Calculated properties

Calculations on diffusion of interstitial helium in Mo3Si (Pm-3n, #223) (at the highest-energy saddle point for 3D diffusion, He coordinated by 3 Mo and 1 Si) with r²SCAN yield a vibrational energy ħω of He in the fixed host (lower of two modes across the path) of 74 meV and a vibrational energy ħω of He in the fixed host (higher of two modes across the path) of 90 meV.
Calculations on diffusion of interstitial helium in MoN (Pnma, #62) (at the highest-energy saddle point for 3D diffusion, He coordinated by 2 N and 2 Mo) with r²SCAN yield a vibrational energy ħω of He in the fixed host (lower of two modes across the path) of 124 meV and a vibrational energy ħω of He in the fixed host (higher of two modes across the path) of 142 meV.